First-principles data

r²SCAN gives La2Au6Al (P-3m1) (+0.8% uniaxial strain along [0001]) a volume of 21.7 Å³ per atom.
MACE-MPA-0 (machine-learned potential) predicts that ZrTaPt8 (Cmmm) has a lowest optical phonon at the zone centre (negative if imaginary) of 55.98 cm⁻¹.
GGA-PBEsol gives Ba2HfFeO6 (Fm-3m) (remark: without LO-TO splitting) a highest zone-center phonon of 753 cm⁻¹.
GGA-PBEsol predicts that Sn2CdTe3 (C2/c) (same cell size and shape as Sn2GeTe3) has a density of states within about 0.4 eV of the Fermi level of 0.220 states/eV per atom.